Calculated properties

Hf3Rh2Au3 (P-62m)
functional: r2SCAN
interband ε2 (0.5 eV): 67
interband ε2 (0.75 eV): 43
interband ε2 (1 eV): 46
interband ε2 (1.25 eV): 38
interband ε2 (1.5 eV): 22
interband ε2 (2 eV): 16

Ti2NiRu (P4/mmm)
functional: r2SCAN
interband ε2 (3 eV): 28
interband ε2 (5 eV): 14